With hybrid DFT (HSE06), we obtain for Pd substituting for Au (next to 8 Au and 4 Cu) in Au4Cu (I4/mmm) (1 in 20) (remark: doubtful: it includes the strain energy of another functional's geometry) a substitution energy of -0.49 eV.

Calculations on a Sn substitutional on Al (Sn_Al) in full-Heusler TiMn2Al (1 in 8) with vdW-DF-cx (remark: doubtful: it includes the strain energy of another functional's geometry) yield a substitution energy of 0.49 eV.

With hybrid DFT (HSE06), we obtain for a P substitutional on Sb (P_Sb) in monoclinic zirconium tantalum antimonide Zr5TaSb2 (C2/c, no. 15) (1 in 8) a substitution energy of -0.28 eV.

With DFT (PBEsol), we obtain for an Ir substitutional on Cu (Ir_Cu) in stannite-type Cu2ZnSnSe4 (1 in 8) (remark: doubtful) a substitution energy of 2.23 eV.

Calculations on a Br substitutional on Se (Br_Se) (site 2 of 6) in monoclinic BiAs3Se6 (P2_1/m, no. 11) (1 in 24) with DFT (PBEsol) (remark: doubtful) yield a substitution energy of -0.21 eV.

Calculations on Si substituting for C in Zr3C2S (P63/mmc) (1 in 16) with DFT (LDA) (remark: doubtful: it includes the strain energy of another functional's geometry) yield a substitution energy of 2.33 eV.

Calculations on Sb substituting for Si in CdSiP2 (I-42d) (1 in 8) with DFT (LDA) (remark: doubtful: it includes the strain energy of another functional's geometry) yield a substitution energy of 2.26 eV.

Calculations on an In substitutional on Cu (In_Cu) in 3R-CuAlO2 (1 in 7) with DFT (r2SCAN) yield a substitution energy of 0.93 eV.

Calculations on Al substituting for Ga in InGaSSe (C2/m) (1 in 6) with r2SCAN+D3(BJ) yield a substitution energy of -0.58 eV.

Calculations on Pb substituting for Bi in Ba2Au7Bi (P-4m2) (1 in 4) with DFT (PBEsol) yield a substitution energy of 0.17 eV.

Calculations on a Sn substitutional on Nb (Sn_Nb) in hexagonal lithium niobium oxide LiNbO2 (P6_3/mmc, no. 194) (1 in 8) with DFT (LDA) (remark: doubtful: it includes the strain energy of another functional's geometry) yield a substitution energy of 6.00 eV.

Calculations on a Ga substitutional on Zn (Ga_Zn) (site 5 of 5) in trigonal Mg3Zn5S5Te3 (P3m1, no. 156) (1 in 15) with WC (remark: doubtful: it includes the strain energy of another functional's geometry) yield a substitution energy of 0.79 eV.

With rVV10, we obtain for a Cd substitutional on Ge (Cd_Ge) in alpha-GeSe (Pnma, no. 62) (1 in 16) a substitution energy of -0.01 eV.

With r2SCAN+SOC, we obtain for a vanadium substitutional on Ag in L12 Pt3Ag (Pm-3m, no. 221) (1 in 8) (remark: doubtful) a substitution energy of -2.39 eV.

Calculations on a Hg substitutional on Zn (Hg_Zn) in tetragonal Ta-Rh-Zn compound TaRh2Zn (I4/mmm, no. 139) (1 in 8) with r2SCAN+SOC (remark: doubtful: it includes the strain energy of another functional's geometry) yield a substitution energy of 1.21 eV.

Calculations on a Sr substitutional on Na (Sr_Na) in cubic sodium chromium fluoride NaCrF6 (Fm-3m, no. 225) (1 in 4) with DFT (r2SCAN) (remark: doubtful: the run may have ended in a false, metastable or unconverged electronic or spin state) yield a substitution energy of -5.71 eV.